Simulation summary

transition-state theory on r2SCAN+rVV10 (no better than guessing on published processes) run on bare Cu(111) surface relative to amorphous SiO2 with 4.1 OH nm⁻², initial uptake of MoCl5 after the inhibitor pyridine (100 Pa; a layer with a one-molecule gap in each cell wherever it stays), p_precursor = 10 Pa (remark: this method missed its lab check on sticking probabilities; first steps on ideal surfaces, not a film's selectivity; one patch of a glass that a learned potential made; the slab has a lower form; this approach missed its lab check on selectivity) finished: lg of the substrate-to-substrate uptake rate ratio, Cu(111) divided by SiO2, T = 250 °C = 1.0, lg of the substrate-to-substrate uptake rate ratio, Cu(111) divided by SiO2, T = 400 °C = 1.8, lg of the substrate-to-substrate uptake rate ratio, Cu(111) divided by SiO2, T = 550 °C = 2.2
r2SCAN+rVV10 run on freestanding (112)-oriented tetragonal HfO2 (P42/nmc) thin film with a thickness of 8 cation layers, indices in the a, b, c = 3.6, 3.6, 5.2 Å setting, adsorbate-free (remark: this method missed its lab check; it may have no barrier to the lower form; only metastable) finished: Δd_1,2/d_bulk (cation layers counted from the higher-vacuum-level face) = -24.0 %, Δd_2,3/d_bulk (cation layers counted from the higher-vacuum-level face) = 14.9 %, Δd_3,4/d_bulk (cation layers counted from the higher-vacuum-level face) = -7.1 %, Δd_4,5/d_bulk (cation layers counted from the higher-vacuum-level face) = 4.4 %, Δd_5,6/d_bulk (cation layers counted from the higher-vacuum-level face) = -7.2 %, Δd_6,7/d_bulk (cation layers counted from the higher-vacuum-level face) = 15.1 %
r2SCAN with half a core hole run on a-InGaZnO4 at a low density of 5.53 g/cm³, O atom (neighbours Ga at 1.82 Å (which has 4 O), Ga at 1.86 Å (5 O), Zn at 2.07 Å (5 O)), melt-quench model no. 2, without defects, 1 eV smearing, energy calibration from the experimental ZnO peak position (remark: not checked against measurements; a learned potential made the glass) finished: oxygen K-edge photoabsorption cross section at peak 1 of 2 = 1.17 Mb, X-ray absorption cross-section σ at the 2nd of 2 O K-edge peaks = 0.61 Mb
ωB97X-D3(BJ) run on gaseous WHF4, name: tetrafluorohydridotungsten finished: lowest spin population on an individual fluorine atom from Hirshfeld analysis = 0.00, highest Hirshfeld atomic spin density on any F atom = 0.10
ωB97X-D3(BJ) run on gaseous SnF4⁺, doublet, cation of: tin tetrafluoride finished: length of the shortest bond between central Sn and ligand F = 1.837 Å, longest Sn(center)–F(ligand) distance = 1.974 Å, smallest F–Sn–F valence angle = 61 °, maximum F-Sn-F angle = 125 °
CCSD(T)//ωB97X-D3(BJ) run on the gas-phase dissociative electron attachment e⁻ + SnMe3I → SnMe2I⁻ + CH3 (remark: not checked against measurements) finished: thermochemical threshold at 0 K = 0.42 eV
transition-state theory on ωB97M-V//r2SCAN+rVV10 run on amorphous SiO2 film surface with an areal OH density of 4.1/nm², reaction O-[C4H12NSi]* + Mo(NtBu)2(NMe2)2 → O-Mo(NtBu)2(NMe2)* + [C4H12NSi]NMe2 (Mo(NtBu)2(NMe2)2 = bis(tert-butylimido)bis(dimethylamido)molybdenum) at a full inhibitor layer of bis(dimethylamino)dimethylsilane (bound by SiMe2(NMe2)2 + H* → SiC4H12N* + C2H7N; 2.1 per nm²), 10 Pa gas pressure, 1.45 nm² cell (remark: not checked against measurements; from a constrained structure, not a true saddle; one patch of a glass that a learned potential made; the slab has a lower form; with estimated vibrations) finished: common logarithm of the net per-site reaction rate in s⁻¹ at 150 °C, competition from other reactions ignored = -19.7, common logarithm of the net per-site reaction rate in s⁻¹ at 250 °C, competition from other reactions ignored = -17.5, common logarithm of the net per-site reaction rate in s⁻¹ at 350 °C, competition from other reactions ignored = -16.0
r2SCAN + Landauer transport run on C (interstitial) at a grain boundary in RuAl (CsCl prototype, asymmetric Σ75, (3 -4 0)/(2 -11 10), 52.2°), MLFF-screened site, rank 89 out of 125 counting from the most stable, areal solute concentration 0.75 atoms/nm² (remark: this method missed its lab check on pure metals' clean boundaries) finished: solute-induced increase in specific grain boundary resistance = 0.127 fΩ m², area-normalized resistance = 1.47 fΩ m², mean electron reflection probability for incidence from the (3 -4 0) grain = 66.6 %, mean electron reflection probability for incidence from the (2 -11 10) grain = 66.7 %, specific Landauer conductance (per unit area) = 0.4541 ×10¹⁵ S/m²
LDA run on PrScO3 (perovskite), single-domain Pnma phase at 0 K, lattice fixed at its stress-free parameters, a ≤ b ≤ c in pseudocubic notation finished: zero-frequency relative permittivity along a = 23.6, static dielectric constant along b = 24.0, εc(0) = 24.0
PBEsol ΔSCF on r2SCAN geometries run on bixbyite In2O3 (Ia-3, cubic), F–Sn defect pair (F_i–Sn_In), charge 0, on the In site with 6 O at 2.18 Å, atom: F with 4 In at 2.20 to 2.52 Å and 6 O at 2.44 to 2.61 Å, part of the defect (remark: such values missed their lab check, which had only other elements) finished: F 1s BE shift referenced to the fluorine-on-oxygen defect with charge +1 = -1.62 eV
optB86b-vdW on r2SCAN geometries run on Mo (Im-3m, cubic), dissolved Al (remark: the same calculation in r2SCAN missed its lab check on differences between solutes) finished: equilibrium vacancy-mechanism diffusion activation energy Q, measured from its lowest-energy site = 4.16 eV
r2SCAN+rVV10 run on initially bare rutile-phase TiO2(110) with O replaced by F (2 F per O) at an areal density of 2.6 O nm⁻², reaction O(surface) + 2 HF(g) → 2 F(surface) + H2O(g), 1.15 nm² supercell (remark: not checked against measurements; sensitive to the slab's thickness) finished: ΔEr averaged over coverage from 0 to this value = -1.86 eV, coverage-averaged reaction energy, 1.7 nm⁻² → this coverage = -1.59 eV
LAK on r2SCAN geometries run on a-InGaZnO (In:Ga:Zn = 5:1:3), Zn atom (neighbours O at 1.93, 1.94 and 2.02 Å; H at 1.65 Å; nearest metal Zn at 2.99 Å; 1.65 Å from the defect) at an O vacancy holding one H (charge -1; as H on metal; the missing O was bonded to 1 Ga and 2 Zn; nearest metals Zn at 2.0 Å, Zn at 2.0 Å, Ga at 2.1 Å, In at 2.6 Å and Ga at 3.3 Å) (remark: such values missed their lab check; a learned potential made the glass; metals trap two of the electrons, and in HSE06 such forms are almost never as stable as charge +1) finished: zinc-67 quadrupolar coupling C_Q = -18.7 MHz, quadrupole asymmetry parameter η = 0.56
rev-vdW-DF2 run on Al(CH3)Cl2 adsorbed on CoAl(110) exposing both Al and Co atoms (remark: some starts fell apart, so it may be short-lived) finished: maximum Al–Cl bond distance in the adsorbate = 2.37 Å
LAK on r2SCAN geometries run on a-InGaZnO (In:Ga:Zn = 2:2:1), O atom (bonded to 1 In and 2 Ga; 3.61 Å from the defect) at interstitial H (charge -1; as H on metal; nearest metals Ga at 1.7 Å, Zn at 1.7 Å, In at 3.0 Å, Ga at 3.0 Å and In at 3.2 Å) (remark: such values missed their lab check; a learned potential made the glass; usually not the lowest form at this charge; includes a lasting rearrangement of the glass; the sign means little, as η is near 1) finished: nuclear quadrupole coupling constant C_Q of ¹⁷O = 3.03 MHz
HSE06 ΔSCF on r2SCAN geometries run on a-InGaZnO (In:Ga:Zn = 4:2:3), O atom (of a hydroxyl; neighbours Zn at 1.94 Å (which has 5 O), In at 2.11 Å (5 O); H at 1.017 Å; 1.02 Å from the defect) at interstitial H (charge +1; as a hydroxyl; nearest metals Zn at 2.3 Å, In at 2.4 Å, Ga at 2.5 Å, Zn at 2.7 Å and In at 3.0 Å) (remark: a learned potential made the glass; includes a lasting rearrangement of the glass; without the cell's charged background, about 0.2 eV higher per unit of positive charge) finished: O 1s chemical shift in binding energy, referenced to the average of all O sites in the defect-free film = 0.62 eV
PBE0-D3(BJ)//ωB97X-D3(BJ) (ωB97X-V for some structures) run on gas-phase oxidative addition MoCp(CO)(NO) + HI → MoHCpI(CO)(NO) (remark: the same calculation in ωB97M-V missed its lab check on transition metals' reaction enthalpies) finished: enthalpy change from reactants to products at 298 K = -195.9 kJ/mol
LAK run on PPd5Zn (P4/mmm, tetragonal), at the r2SCAN equilibrium geometry finished: vF (Fermi-surface average) = 7.00 ×10⁵ m/s
ωB97X-D3(BJ) run on gaseous Ta(NtBu)H3⁺, doublet, rearranged, cation of: (tert-butylimido)trihydridotantalum finished: distance between the tantalum and nitrogen atoms = 1.866 Å, minimum Ta-H distance = 1.749 Å
ωB97M-V//ωB97X-D3(BJ) run on gaseous Ti(NCO)4, name: tetrakis(isocyanato)titanium finished: weight of Ti-centered 3d orbitals in the relaxed anion's excess-electron orbital = 74 %, weight of N-centered 2p orbitals in the relaxed anion's excess-electron orbital = 8 %, weight of C-centered 2p orbitals in the relaxed anion's excess-electron orbital = 8 %, weight of O-centered 2p orbitals in the relaxed anion's excess-electron orbital = 6 %, fraction of the relaxed anion's excess-electron orbital outside the occupied free-atom shells = 5 %, rms radius of the anion orbital holding the extra electron after geometry relaxation = 1.6 Å
transition-state theory with Eckart tunneling on r2SCAN-D4//ωB97X-D3(BJ) run on gas-phase ligand exchange WH2Cp2 + Al(CH3)3 → WH2(CH3)Cp + Al(CH3)2Cp (remark: not checked against measurements; part of the path wasn't followed, so the barrier may be higher) finished: base-10 logarithm of the limiting high-pressure rate constant k∞ in cm³ molecule⁻¹ s⁻¹ at 100 °C = -37.0, base-10 logarithm of the limiting high-pressure rate constant k∞ in cm³ molecule⁻¹ s⁻¹ at 200 °C = -32.2, base-10 logarithm of the limiting high-pressure rate constant k∞ in cm³ molecule⁻¹ s⁻¹ at 300 °C = -29.4, base-10 logarithm of the limiting high-pressure rate constant k∞ in cm³ molecule⁻¹ s⁻¹ at 400 °C = -27.4
HSE06 run on Pd_ad on free-standing monolayer PdS2 (pentagonal) (remark: a charge is only barely stable) finished: preferred charge state when the Fermi level lies at the middle of the band gap = 0.00 e, most positive thermodynamically stable charge = 1 e, lowest stable charge state = -1 e
r2SCAN+rVV10 run on (11-20) 180° domain wall in wurtzite Al0.750Mg0.125Zr0.125N, armchair domain wall, single random-alloy snapshot (240 sites) finished: average length of the bonds formed by Al within a ferroelectric domain = 1.906 Å, average length of the bonds formed by Mg within a ferroelectric domain = 2.053 Å, average length of the bonds formed by Zr within a ferroelectric domain = 2.056 Å, mean Al bond length at the domain wall = 1.902 Å, mean Mg bond length at the domain wall = 2.038 Å, mean Zr bond length at the domain wall = 2.055 Å
r2SCAN on r2SCAN+rVV10 geometries run on hydrogen-passivated Si(100)-2×1 surface with a single H on every dimer atom, adsorbed product of the step Si-H* + MoCl5 → Si-Cl* + MoHCl4, coverage 0.85 × 10¹⁴ cm⁻² (remark: the product may have lower forms) finished: vacuum level (VL) shift due to the adsorbate, referenced to the adsorbate-free surface = 0.21 eV